First-principles data

## C10H10Cl2CdN6O2 (P-1, No. 2), +2.4% biaxial strain in the (001) plane, other dimensions held
LAK results
calculated smallest direct gap: 3.097 eV

## Mo2SnS6 (P3m1)
HSE06+D3(BJ) results
calculated smallest direct gap: 1.635 eV

## C2H9N4Te4P (Cc, No. 9)
DFT-LDA results
calculated smallest direct gap: 1.135 eV

## Al3GaInP5 (R3m, No. 160)
PBEsol0 results
calculated smallest direct gap: 2.837 eV